Calculations on Pt3Ag7 (C2/m) (+1.5% biaxial strain in the (001) plane) with EAM (force field) yield a strain energy of 4.067 meV per atom and an average of the two in-plane principal stresses (tension taken as positive) of 2.680 GPa.